compound; system; functional; distance between the V and Cl atoms whose bond is broken in the reaction [Å]; MBO(V–Cl) for the bond broken during the reaction; distance between the Al and C atoms whose bond is broken in the reaction [Å]; MBO(Al–C) for the bond broken during the reaction; r_V–C (bond formed during the reaction) [Å]; V–C Mayer BO (bond made in the reaction)
TS for the homogeneous vapor-phase exchange of ligands that converts VOCl3 and Al(C2H5)3 into VO(C2H5)Cl2 and Al(C2H5)2Cl; singlet path, step 1 of 2; ωB97X-D3(BJ); 2.12; 1.19; 2.01; 0.86; 3.03; 0.19